HfZrV2Si2 (I4mm) (on the lattice of HfZrNb2Si2) was studied in vdW-DF-cx, where its electronic DOS in a window of about ±0.2 eV centered on the Fermi energy equals 0.625 states/eV per atom. Within DFT-PBEsol, orthorhombic intermetallic Ag10PtAu (Fmmm) (+3% biaxial strain in the (100) plane) is found to have an electronic DOS in a window of about ±0.4 eV centered on the Fermi energy of 0.286 states/eV per atom and a mean in-plane stress σ∥ (positive = tensile) of 5.567 GPa. Within BEEF-vdW, Sn7Si3 (R3m) is found to have a theoretical energy gap of 0.00 eV. Within DFT-PBEsol, cubic strontium indium niobium oxide Sr2InNbO6 (Fm-3m) is found to have a ΔEf of -2.65 eV/atom. Within SG4, tetragonal intermetallic Zr2InMg (P4/mmm) (remark: without LO-TO splitting) is found to have a highest optical phonon frequency at Γ of 245 1/cm. triclinic KGaSiSeS3 (P1) was studied in hybrid DFT (HSE06), where its lowest zone-centre optic mode frequency (negative when imaginary) equals 53.23 1/cm. tetragonal Li2CaSiSe4 (I-4) was studied in DFT-PBEsol, where its volume per atom equals 25.5 Å^3/atom. Within vdW-DF3-opt1, hexagonal intermetallic Cu5In (P-62m) is found to have an electronic DOS in a window of about ±0.2 eV centered on the Fermi energy of 0.302 states/eV per atom.